Simulation summary

Calculations on Zn incorporated on the Si sublattice (Zn_Si) in sinoite (Si₂N₂O) (charge -2, atom: Si with 1 O at 1.56 Å and 3 N at 1.75 Å, 3.1 Å from the defect) with r2SCAN yield a Bader charge of Si (ground state) of 3.13 e and a change in the Bader charge of Si (from the perfect crystal) of -0.02 e. Calculations on the vacancy-N pair (V_In–N_O) in InGaZnO₄ (space group P2/m) (ordered cation sublattice, most stable configuration taken separately for each charge state) with DD-r2SCAN (remark: the supercell may bias an open shell's anisotropy; not checked against measurements) yield a lowest principal value of the elastic dipole (positive if it expands the crystal) (charge +1, Fermi level at the valence band top) of -4.9 eV, a middle principal value of the elastic dipole (positive if it expands the crystal) (charge +1, Fermi level at the valence band top) of 6.5 eV and a highest principal value of the elastic dipole (positive if it expands the crystal) (charge +1, Fermi level at the valence band top) of 13.0 eV.